| Compound | Symmetry | Case | Functional | Remark | Result |
|---|---|---|---|---|---|
| aqueous conversion of [Ba(C2H6O7P2)(H2O)7] (tricapped trigonal prismatic, singlet, ligand bound by 2 phosphoryl O, protonated at alcohol O and phosphoryl O ×2) to [Ba(C2H6O7P2)(H2O)6] (capped square antiprismatic, singlet, ligand bound by 1 alcohol OH and 2 phosphoryl O, protonated at coordinated alcohol O and phosphoryl O ×2) | - | balanced by liquid water; ligand, in any protonation state: 1-hydroxyethane-1,1-diphosphonate | r2SCAN-D4/SMD//B3LYP-D4 with no outer waters | not checked against measurements | standard-state Gibbs free energy change (25 °C) -1.7 kJ/mol |
| a-InZnO (In:Zn = 1:3) | - | Zn atom (bonded to 4 O; 3.50 Å from the defect) at an O vacancy (charge +2; the missing O was bonded to 1 In and 2 Zn; nearest metals Zn at 2.2 Å, In at 2.2 Å, Zn at 2.2 Å, Zn at 2.5 Å and Zn at 2.8 Å) | r²SCAN | such values missed their lab check; a learned potential made the glass | ⁶⁷Zn quadrupole coupling C_Q (eQV_zz/h) 21.2 MHz; electric-field-gradient (EFG) asymmetry η 0.45 |
| Al₃InAs₄ | P-43m, No. 215 | Zn at an interstitial site, chemically ordered alloy | r2SCAN with HSE06 band edges | a lower state may be missing; such peaks were too low in GaN | luminescence band maximum for radiative capture of a hole by the defect with charge 0 0.99 eV |
| clean (111) face of In₂O₃ in the bixbyite structure | - | etch step *In + *OH + HF(g) → *In-F + H2O(g) (HF turning OH into H2O; once the site has reacted with 1 HF), 1.78 nm² surface cell | r2SCAN+rVV10 | - | ZPE correction to E_a (adsorbed state → TS) -0.01 eV; ZPE correction to E_TS (referenced to the separated reactants) 0.04 eV; ZPE correction to the reactant adsorption energy 0.06 eV; ΔE_ZPE (separated reactants → separated products) 0.01 eV |
| free-standing HfO₂ slab (parent phase: antipolar orthorhombic Pbca, orientation: (010), cation layers: 6) | - | indices for (a, b, c) = (10.0, 5.2, 5.0) Å, 2 HF(ads) per 50 Å² on each side | r2SCAN+rVV10 | not checked against measurements | mean metal–ligand bond length of surface OH species attached to 2 metal centres 2.17 Å; average Bader charge of surface OH bonded to 2 cations -0.65 e |
| Al diffusion along the fcc-Rh (001) Σ5 twist grain boundary | - | - | RPBE | the same calculation in r2SCAN missed its lab check | E_segr vs the solute in its ground-state site in bulk Rh (<0 = bound) -0.14 eV |
| Mo | Im-3m | ordered alloy with Se on 1 of 16 Mo sites, neutral Mo15Se cell of symmetry Pm-3m, in tension along [100], other stresses relaxed | r²SCAN | - | d(Mo–Mo) (most elongated Mo–Mo bond, tensile strain ε = 0%) 3.163 Å; d(Mo–Mo) (most elongated Mo–Mo bond, tensile strain ε = 1%) 3.197 Å; d(Mo–Mo) (most elongated Mo–Mo bond, tensile strain ε = 2.5%) 3.248 Å; d(Mo–Mo) (most elongated Mo–Mo bond, tensile strain ε = 5%) 3.332 Å; d(Mo–Mo) (most elongated Mo–Mo bond, tensile strain ε = 7.5%) 3.415 Å; d(Mo–Mo) (most elongated Mo–Mo bond, tensile strain ε = 10%) 3.500 Å |
| a-GaZnO (Ga:Zn = 5:1) | - | O atom (bonded to 3 Ga; 3.47 Å from the defect) at an O vacancy holding one H (charge +1; as H on metal; the missing O was bonded to 3 Ga; nearest metals Ga at 1.7 Å, Ga at 2.7 Å, Ga at 2.8 Å, Ga at 3.1 Å and Ga at 3.4 Å) | LAK on r2SCAN geometries | such values missed their lab check; a learned potential made the glass | oxygen-17 quadrupolar coupling C_Q 4.31 MHz |
| clean m-WO₃(001) surface with an adsorbed Mo_5 cluster | - | lowest-energy geometry found, no chemical reaction with the support | GGA-PBEsol | the same calculation in r2SCAN+rVV10 missed its lab check; includes a change of depth between the clusters; rests on an intact structure that is metastable against reacting with the surface | fragmentation energy, N → 3 + 2 atoms, both fragments adsorbed -0.13 eV |
| N on O's site with added H near the interface of amorphous Al2O3 on amorphous In3GaZn2O8 | - | 0.1 Å into the amorphous In3GaZn2O8 from interface 1 | r²SCAN | one site in one model; a metastable level in HSE06; the glass itself may hold the carrier; the passivant doesn't stay bonded at the defect; includes a wider rearrangement of the stack; the same calculation in HSE06 missed its lab check | defect level (+3/+2) above E_V of a-In₃GaZn₂O₈ 0.46 eV |
| a-InGaO (In:Ga = 3:1) | - | O atom (bonded to 2 In and 1 Ga; 3.99 Å from the defect) at interstitial H (charge +1; as a hydroxyl; nearest metals In at 2.4 Å, In at 2.4 Å, In at 2.8 Å, In at 2.9 Å and In at 2.9 Å) | LAK on r2SCAN geometries | such values missed their lab check; a learned potential made the glass; the sign means little, as η is near 1 | oxygen-17 quadrupolar coupling C_Q -3.44 MHz |
| amorphous In-Ga oxide (In:Ga = 1:2) | - | Ga atom (bonded to 4 O; to 5 O without the defect; 2.13 Å from the defect) at an O vacancy (charge +2; the missing O was bonded to 3 Ga; nearest metals Ga at 2.0 Å, Ga at 2.1 Å, Ga at 2.2 Å, In at 3.2 Å and Ga at 3.7 Å) | r²SCAN | such values missed their lab check; a learned potential made the glass; includes a lasting rearrangement of the glass | ⁷¹Ga quadrupolar coupling constant C_Q -19.2 MHz; electric-field-gradient (EFG) asymmetry η 0.51 |
| gas-phase abstraction Cu(iPr-amd) + OH → Cu(CH₃CH(CH₂)NC(CH₃)NCH(CH₃)CH₃) + H₂O | - | iPr-amd: N,N'-diisopropylacetamidinate | transition-state theory with Eckart tunneling on ωB97M-V//ωB97X-D3(BJ) | not checked against measurements; in ωB97M-V at 300 °C it's limited by collisions, so only an upper bound; overstated, as the saddle lies below the reactants; the pair may be trapped as a complex | log10 of the ratio of reaction rate to collision rate at 400 °C in the high-pressure limit 0.0 |
| one Cs atom on freestanding single-layer graphene hosting a DV(555-777) defect | - | - | RPBE on r2SCAN+rVV10 geometries | not checked against measurements | through-plane migration barrier across the sheet from the landing site 14.11 eV |
| a-InGaZnO (In:Ga:Zn = 3:2:1) | - | H atom (neighbours Zn at 1.71 Å (which has 4 O), Zn at 1.76 Å (4 O); nearest O at 2.55 and 2.62 Å) at an O vacancy with one H 2.9 Å away (charge -1; as H on metal; the missing O was bonded to 1 In, 1 Ga and 2 Zn; the metals nearest to the vacant site are Ga at 1.7 Å, In at 1.9 Å, Zn at 2.2 Å, Zn at 2.3 Å and In at 3.6 Å) | LAK on r2SCAN geometries | such values missed their lab check, which had only other elements; a learned potential made the glass; it may ionize in a larger cell; metals trap two of the electrons, and in HSE06 such forms are almost never as stable as charge +1 | quadrupolar coupling C_Q(²H) 0.063 MHz; electric-field-gradient (EFG) asymmetry η 0.14 |
| adsorbed Se atom on suspended monolayer SnSe with the puckered, black-phosphorus-like structure | - | - | dielectric-dependent range-separated hybrid r2SCAN | a charge is only barely stable; such values missed their lab check | (2+/0) level relative to the valence band maximum 0.13 eV; (2+/0) level's depth below the conduction band minimum 2.06 eV; vacuum-aligned ε(+2/0) -4.96 eV |